DFT results

wurtzite GaN ((10-10) plane strained biaxially by -2%) was studied in Tersoff (force field), where its E_strained − E_unstrained equals 10.72 meV/atom and its average in-plane stress (tensile positive) equals -7.683 GPa. Within DFT-r2SCAN, tetragonal Ru3Si [P4/mmm] is found to have a cell volume per atom of 13 Å³ per atom. rhombohedral InAl3PSb3 [R3m] (in the GaAl3PSb3 lattice) was studied in PET-MAD-S 1.6 (machine-learned potential) (remark: without LO-TO splitting), where its ω_max(Γ) equals 433 cm⁻¹. trigonal MgLaNi2P2 [P-3m1] was studied in DFT-HSE06, where its elastic modulus C33 equals 175.3 GPa, its elastic modulus C44 equals 69.76 GPa, its Hill-averaged Poisson ratio equals 0.274, its longitudinal wave velocity of the polycrystalline aggregate equals 5.953 km s⁻¹, its polycrystalline transverse sound velocity equals 3.320 km s⁻¹ and its Debye temperature ΘD from the average sound velocity equals 438.4 K.